Computed values

Task: estimate the PET-MAD-S 1.6 (machine-learned potential) result for the cesium rubidium silver fluoride Cs2RbAgF4 (space group Immm, #71) (remark: doubtful: the cell and its end members may not have kept one structure).
Answer: ΔE_mix vs. Immm Cs3AgF4 and Immm Rb3AgF4 20.01 meV atom⁻¹